Computed values

Pca2₁ Hf0.25Zr0.75O2, unstressed, disorder represented by a single Zr24Hf8O64 quasirandom cell; DFT-LDA (remark: not checked against measurements); direction-averaged optical permittivity: 5.42